Simulation summary

Task: estimate the DFT-r2SCAN result for the 108 O atoms in amorphous Ga2O3 (defect-free, quenched sample 1) (remark: not checked against measurements; a learned potential made the glass).
Answer: standard deviation of the initial-state O 1s core-level shift across atoms 0.37 eV, minimum initial-state O 1s binding energy shift relative to the mean -0.87 eV and most positive initial-state O 1s chemical shift from the average binding energy of these oxygen atoms 0.75 eV

Q: What does DFT-r2SCAN give for the 98 O atoms in a-InGaZnO (In:Ga:Zn = 2:2:1) (defect-free, quenched sample 8) (remark: not checked against measurements; a learned potential made the glass)?
A: The standard deviation of the initial-state O 1s core-level shift across atoms is 0.38 eV, the minimum initial-state O 1s binding energy shift relative to the mean is -0.98 eV and the most positive initial-state O 1s chemical shift from the average binding energy of these oxygen atoms is 0.91 eV.

Q: What does DFT-r2SCAN give for the 99 O atoms in a-InGaZnO (In:Ga:Zn = 2:1:1) (defect-free, quenched sample 6) (remark: not checked against measurements; a learned potential made the glass)?
A: The standard deviation of the initial-state O 1s core-level shift across atoms is 0.32 eV, the minimum initial-state O 1s binding energy shift relative to the mean is -0.91 eV and the most positive initial-state O 1s chemical shift from the average binding energy of these oxygen atoms is 0.85 eV.

Task: estimate the PBEsol on HSE06 geometries result for the mean line of the regular O atoms inside the amorphous HfO2 in a stack of HfO2/SiO2 gate stack on Si(110) (remark: one small model of the interface).
Answer: standard deviation of the initial-state O 1s core-level shift across atoms 0.32 eV

Task: estimate the DFT-r2SCAN result for the 96 O atoms in underdense amorphous InGaZnO4 of density 5.24 g/cm³ (defect-free, quenched sample 2) (remark: not checked against measurements; a learned potential made the glass).
Answer: standard deviation of the initial-state O 1s core-level shift across atoms 0.33 eV, minimum initial-state O 1s binding energy shift relative to the mean -0.81 eV and most positive initial-state O 1s chemical shift from the average binding energy of these oxygen atoms 0.97 eV